formula  case  functional  shortest bond from adsorbate Si to surface Rh [Å]  shortest bond from adsorbate H to surface Rh [Å]  longest Si-H bond length within the adsorbate [Å]
SiH3 adsorbed on Si-terminated MnP-type RhSi(011) (axes b < a < c) precovered with 4.4 CH2CHCH2 per nm²  slab area 1.58 × 10⁻¹⁴ cm² per cell  rev-vdW-DF2  2.33  1.76  1.71